At the r²SCAN level, interstitial P in zinc-blende GaAs (F-43m) (in the lowest form on its migration path) (remark: a rival form or path lies close; this method missed its lab check) shows a lowest principal value of the elastic dipole (positive if it expands the crystal) (charge +1, Fermi level at the valence band top) of 6.8 eV, a middle principal value of the elastic dipole (positive if it expands the crystal) (charge +1, Fermi level at the valence band top) of 9.6 eV and a highest principal value of the elastic dipole (positive if it expands the crystal) (charge +1, Fermi level at the valence band top) of 19.8 eV.
At the r²SCAN level, a B-on-Si substitution paired with a P-on-Si substitution in α-quartz SiO$_{2}$ (in its lowest form at each charge) (remark: not checked against measurements) shows a lowest principal value of the elastic dipole (positive if it expands the crystal) (charge 0) of -6.9 eV, a middle principal value of the elastic dipole (positive if it expands the crystal) (charge 0) of -4.0 eV and a highest principal value of the elastic dipole (positive if it expands the crystal) (charge 0) of 0.9 eV.
According to DD-r²SCAN, a Bi-on-Hf substitution in monoclinic HfO$_{2}$ (P2$_{1}$/c, monoclinic) (in its lowest form at each charge) (remark: not checked against measurements) has a lowest principal value of the elastic dipole (positive if it expands the crystal) (charge +1, Fermi level at the valence band top) of -0.9 eV, a middle principal value of the elastic dipole (positive if it expands the crystal) (charge +1, Fermi level at the valence band top) of 4.4 eV and a highest principal value of the elastic dipole (positive if it expands the crystal) (charge +1, Fermi level at the valence band top) of 5.8 eV.
According to DD-r²SCAN, a Li-on-Zn substitution paired with a Zn monovacancy in ZnO (in its lowest form at each charge) (remark: the pair may not be bound; not checked against measurements) has a lowest principal value of the elastic dipole (positive if it expands the crystal) (charge -3, Fermi level at the valence band top) of -0.6 eV, a middle principal value of the elastic dipole (positive if it expands the crystal) (charge -3, Fermi level at the valence band top) of 0.7 eV and a highest principal value of the elastic dipole (positive if it expands the crystal) (charge -3, Fermi level at the valence band top) of 1.1 eV.
According to DD-r²SCAN, a N-on-C substitution paired with an interstitial O atom in 4H-SiC (in its lowest form at each charge) (remark: not checked against measurements) has a lowest principal value of the elastic dipole (positive if it expands the crystal) (charge +1, Fermi level at the valence band top) of -4.0 eV, a middle principal value of the elastic dipole (positive if it expands the crystal) (charge +1, Fermi level at the valence band top) of 4.0 eV and a highest principal value of the elastic dipole (positive if it expands the crystal) (charge +1, Fermi level at the valence band top) of 30.2 eV.
According to r²SCAN, an O monovacancy paired with an O monovacancy in α-Al$_{2}$O$_{3}$ (R$\bar{3}$c, rhombohedral) (in its lowest form at each charge) (remark: not checked against measurements) has a lowest principal value of the elastic dipole (positive if it expands the crystal) (charge +2, Fermi level at the valence band top) of -4.4 eV, a middle principal value of the elastic dipole (positive if it expands the crystal) (charge +2, Fermi level at the valence band top) of 1.6 eV and a highest principal value of the elastic dipole (positive if it expands the crystal) (charge +2, Fermi level at the valence band top) of 16.6 eV.
At the r²SCAN level, F on O's site next to N on O's site in MgO (Fm-3m) (in its lowest form at each charge) (remark: not checked against measurements) shows a lowest principal value of the elastic dipole (positive if it expands the crystal) (charge 0) of 5.2 eV, a middle principal value of the elastic dipole (positive if it expands the crystal) (charge 0) of 5.4 eV and a highest principal value of the elastic dipole (positive if it expands the crystal) (charge 0) of 5.8 eV.
At the PBEsol level, Ge at a substitutional site paired with a monovacancy in Nb (in the lowest form on its migration path) (remark: this method missed its lab check) shows a lowest principal value of the elastic dipole (positive if it expands the crystal) of -14.3 eV, a middle principal value of the elastic dipole (positive if it expands the crystal) of -14.3 eV and a highest principal value of the elastic dipole (positive if it expands the crystal) of -11.2 eV.
At the HSE06 level, an interstitial O atom in Si (in its lowest form at each charge) shows a lowest principal value of the elastic dipole (positive if it expands the crystal) (charge 0) of 2.6 eV, a middle principal value of the elastic dipole (positive if it expands the crystal) (charge 0) of 2.6 eV and a highest principal value of the elastic dipole (positive if it expands the crystal) (charge 0) of 17.9 eV.
According to HSE06, a P-on-Si substitution in sinoite (Si$_{2}$N$_{2}$O) (in its lowest form at each charge) (remark: not checked against measurements) has a lowest principal value of the elastic dipole (positive if it expands the crystal) (charge +1, Fermi level at the valence band top) of -8.8 eV, a middle principal value of the elastic dipole (positive if it expands the crystal) (charge +1, Fermi level at the valence band top) of -7.5 eV and a highest principal value of the elastic dipole (positive if it expands the crystal) (charge +1, Fermi level at the valence band top) of -5.4 eV.
At the RPBE level, Pd on Ru's site in hcp Ru (P63/mmc) (remark: the same calculation in PBEsol missed its lab check) shows a lowest principal value of the elastic dipole (positive if it expands the crystal) of 2.2 eV, a middle principal value of the elastic dipole (positive if it expands the crystal) of 2.2 eV and a highest principal value of the elastic dipole (positive if it expands the crystal) of 3.3 eV.
According to DD-r²SCAN, a F-on-O substitution paired with a Zr monovacancy in HfZrO$_{4}$ (Pc, monoclinic) (an ordered alloy, in its lowest form at each charge) (remark: not checked against measurements) has a lowest principal value of the elastic dipole (positive if it expands the crystal) (charge -1, Fermi level at the valence band top) of -2.9 eV, a middle principal value of the elastic dipole (positive if it expands the crystal) (charge -1, Fermi level at the valence band top) of 7.5 eV and a highest principal value of the elastic dipole (positive if it expands the crystal) (charge -1, Fermi level at the valence band top) of 15.6 eV.
At the HSE06 level, a Ge-on-Si substitution in β-Si$_{3}$N$_{4}$ (in its lowest form at each charge) (remark: not checked against measurements) shows a lowest principal value of the elastic dipole (positive if it expands the crystal) (charge -2, Fermi level at the valence band top) of 4.7 eV, a middle principal value of the elastic dipole (positive if it expands the crystal) (charge -2, Fermi level at the valence band top) of 5.4 eV and a highest principal value of the elastic dipole (positive if it expands the crystal) (charge -2, Fermi level at the valence band top) of 20.8 eV.
At the r²SCAN level, a Zn monovacancy paired with a Zn monovacancy in zincblende ZnS (F$\bar{4}$3m, cubic) (in its lowest form at each charge) (remark: not checked against measurements) shows a lowest principal value of the elastic dipole (positive if it expands the crystal) (charge -2, Fermi level at the valence band top) of -10.0 eV, a middle principal value of the elastic dipole (positive if it expands the crystal) (charge -2, Fermi level at the valence band top) of -3.4 eV and a highest principal value of the elastic dipole (positive if it expands the crystal) (charge -2, Fermi level at the valence band top) of -2.3 eV.
At the DD-r²SCAN level, a C-on-As substitution paired with an As monovacancy in AlAs (in its lowest form at each charge) (remark: not checked against measurements) shows a lowest principal value of the elastic dipole (positive if it expands the crystal) (charge 0) of -22.9 eV, a middle principal value of the elastic dipole (positive if it expands the crystal) (charge 0) of -22.3 eV and a highest principal value of the elastic dipole (positive if it expands the crystal) (charge 0) of -12.6 eV.
At the HSE06 level, a N-on-O substitution paired with an O monovacancy in beta-Ga$_{2}$O$_{3}$ (in its lowest form at each charge) (remark: not checked against measurements) shows a lowest principal value of the elastic dipole (positive if it expands the crystal) (charge -1, Fermi level at the valence band top) of -6.6 eV, a middle principal value of the elastic dipole (positive if it expands the crystal) (charge -1, Fermi level at the valence band top) of 2.2 eV and a highest principal value of the elastic dipole (positive if it expands the crystal) (charge -1, Fermi level at the valence band top) of 5.6 eV.
According to r²SCAN, an O monovacancy in α-quartz GeO$_{2}$ (P3$_{1}$21, trigonal) (in its lowest form at each charge) (remark: not checked against measurements) has a lowest principal value of the elastic dipole (positive if it expands the crystal) (charge +2, Fermi level at the valence band top) of -10.7 eV, a middle principal value of the elastic dipole (positive if it expands the crystal) (charge +2, Fermi level at the valence band top) of 0.3 eV and a highest principal value of the elastic dipole (positive if it expands the crystal) (charge +2, Fermi level at the valence band top) of 3.6 eV.
At the PBEsol level, Si at a substitutional site paired with a monovacancy in Ir (in the lowest form on its migration path) (remark: this method missed its lab check) shows a lowest principal value of the elastic dipole (positive if it expands the crystal) of -16.6 eV, a middle principal value of the elastic dipole (positive if it expands the crystal) of -15.7 eV and a highest principal value of the elastic dipole (positive if it expands the crystal) of -15.3 eV.
According to DD-r²SCAN, Li on Al's site next to a vacancy of N in wurtzite AlN (P63mc) (in its lowest form at each charge) (remark: not checked against measurements) has a lowest principal value of the elastic dipole (positive if it expands the crystal) (charge -1, Fermi level at the valence band top) of -6.7 eV, a middle principal value of the elastic dipole (positive if it expands the crystal) (charge -1, Fermi level at the valence band top) of 4.2 eV and a highest principal value of the elastic dipole (positive if it expands the crystal) (charge -1, Fermi level at the valence band top) of 7.1 eV.
At the r²SCAN level, a Mg-on-Ga substitution paired with an interstitial H atom in GaP (in its lowest form at each charge) (remark: the pair may not be bound; not checked against measurements) shows a lowest principal value of the elastic dipole (positive if it expands the crystal) (charge -2, Fermi level at the valence band top) of 2.6 eV, a middle principal value of the elastic dipole (positive if it expands the crystal) (charge -2, Fermi level at the valence band top) of 6.0 eV and a highest principal value of the elastic dipole (positive if it expands the crystal) (charge -2, Fermi level at the valence band top) of 7.0 eV.
At the DD-r²SCAN level, interstitial vanadium (V, which isn't a vacancy) in zinc-blende SiGe (F-43m) (an ordered alloy, in its lowest form at each charge) (remark: the spin is unsure; not checked against measurements) shows a lowest principal value of the elastic dipole (positive if it expands the crystal) (charge +1, Fermi level at the valence band top) of 4.5 eV, a middle principal value of the elastic dipole (positive if it expands the crystal) (charge +1, Fermi level at the valence band top) of 5.5 eV and a highest principal value of the elastic dipole (positive if it expands the crystal) (charge +1, Fermi level at the valence band top) of 5.5 eV.
At the DD-r²SCAN level, a vacancy of O in rutile SnO2 (P42/mnm) (in its lowest form at each charge) (remark: not checked against measurements) shows a lowest principal value of the elastic dipole (positive if it expands the crystal) (charge 0) of -5.0 eV, a middle principal value of the elastic dipole (positive if it expands the crystal) (charge 0) of -1.5 eV and a highest principal value of the elastic dipole (positive if it expands the crystal) (charge 0) of 4.0 eV.
According to HSE06, a monovacancy paired with an interstitial H atom in C (Fd$\bar{3}$m, cubic) (in its lowest form at each charge) has a lowest principal value of the elastic dipole (positive if it expands the crystal) (charge 0) of 1.6 eV, a middle principal value of the elastic dipole (positive if it expands the crystal) (charge 0) of 7.8 eV and a highest principal value of the elastic dipole (positive if it expands the crystal) (charge 0) of 12.0 eV.
At the HSE06 level, Ta at a substitutional site in Ge (in its lowest form at each charge) shows a lowest principal value of the elastic dipole (positive if it expands the crystal) (charge 0) of 3.4 eV, a middle principal value of the elastic dipole (positive if it expands the crystal) (charge 0) of 3.4 eV and a highest principal value of the elastic dipole (positive if it expands the crystal) (charge 0) of 5.9 eV.